| Formula | Case | Theory | Remark | Energy of the proposed path's top relative to the gas-phase reactant [eV] |
|---|---|---|---|---|
| surface reaction Co(CH₂CHCH₂)(CO)₃(a) → Co(CH₂CHCH₂)(CO)₂(a) + CO(a) on Si-terminated CoSi₂(111) with Cl preadsorbed at 8.1 atoms nm⁻² | simulation cell of 1.49 nm² in the surface plane | r2SCAN+rVV10//rev-vdW-DF2 | the same calculation in rev-vdW-DF2 missed its lab check on clean surfaces' barriers; the layer rearranges into a higher form than its reference, and a lower one may exist; the barrier may be far too high, as the top wasn't joined to the reactant; any barrier to entering the layer is left out; no saddle, as the path falls straight to the products | 0.03 |